- thermal ALD of CoSi2 on Si-terminated CoSi2(111) from CoH(PF3)4, then SiH3Cl, doses: 10 Pa for 2 s then 100 Pa for 10 s, with 5 s purges: a mean-field microkinetic model on r²SCAN+rVV10//rev-vdW-DF2 (worse than guessing on published processes) (remark: this model missed its lab check; growth from the precursor alone may be false; some by-products' volatility is assumed; no growth of CoSi2; that may be false, as this functional puts deposition too far uphill) net Co gain per ALD cycle at a substrate temperature of 100 °C 0.00 atoms/nm², net Si gain per ALD cycle at a substrate temperature of 100 °C 0.00 atoms/nm², net Co gain per ALD cycle at a substrate temperature of 200 °C 0.00 atoms/nm², net Si gain per ALD cycle at a substrate temperature of 200 °C 0.00 atoms/nm², net Co gain per ALD cycle at a substrate temperature of 300 °C 0.00 atoms/nm², net Si gain per ALD cycle at a substrate temperature of 300 °C 0.0070 atoms/nm²
- thermal ALD Co from Co(Me-amd)2 with successive O2 and NH3 exposures on Co(0001), doses: 10 Pa for 2 s then 100 Pa for 10 s then 100 Pa for 10 s, with 5 s purges, Me-amd: N,N'-dimethylacetamidinate: a mean-field microkinetic model on r²SCAN+rVV10//rev-vdW-DF2 (worse than guessing on published processes) (remark: this model missed its lab check; the model has no sink for the precursor's carbon, so any that stays limits growth; the precursor may be bound too weakly, as this method favours another spin; saturation is unsure, as dense layers rebuild the surface; no growth of Co, with solid Co3O4 favoured; that may be false, as this functional puts deposition too far uphill) net Co gain per ALD cycle at a substrate temperature of 100 °C 0.00 atoms/nm², net Co gain per ALD cycle at a substrate temperature of 200 °C 0.00 atoms/nm², net Co gain per ALD cycle at a substrate temperature of 300 °C 0.00 atoms/nm²